Calculated properties

Task: estimate the PBE+D3(BJ) result for a 2D sheet of Sb₂Se₂Te (R3m, rhombohedral) (1 layer) (remark: doubtful).
Answer: electron affinity 4.2 eV

Task: estimate the HSE06 result for a 2D sheet of BiSbS₃.
Answer: electron affinity 4.9 eV

Task: estimate the r²SCAN+rVV10 result for a 2D sheet of Bi₂SSe₂ (R-3m, rhombohedral) (2 layers).
Answer: electron affinity 5.1 eV

Task: estimate the PBEsol result for a (010)-oriented GaAlB₂N₄ surface (Cm, monoclinic) (4.2 Å film).
Answer: electron affinity 4.0 eV